Calculated properties

Formula; System; Functional; Remark; Mean electron mass [m_e]; observed
zinc blende gallium phosphide; +4.5% shear deformation between [110] and [001]; DFT-PBEsol; doubtful; 0.19; GaP (F-43m): electron mass = 0.25 m_e (n-type, cyclotron mass, B along [100], pulsed-field cyclotron resonance)